{"formula": "beta-Al2TiO5", "sg": "Cmcm", "case": "Se substituting for Al, 1 in 12", "xc": "DFT (PBEsol)", "calculated widest gap near the Fermi level [eV]": 2.329, "calculated gap between filled and empty levels [eV]": 0.000}
{"formula": "Fe₂LaNP", "sg": "Cmcm", "xc": "N12-SX", "calculated band gap [eV]": 0.00}
{"formula": "Cl₆KLiPd(112̄0) surface", "sg": "P312", "case": "6.3 Å thin film", "xc": "HISS", "calculated smallest direct gap [eV]": 3.626}
{"formula": "AlVW(112̄0) surface", "sg": "P3m1", "case": "4.3 Å thin film", "xc": "PBEsol+DMFT", "largest lasting moment of a d shell in the paramagnet [μB]": 0.338, "largest instantaneous moment of a d shell [μB]": 1.932, "mass enhancement of the quasiparticles": 1.206}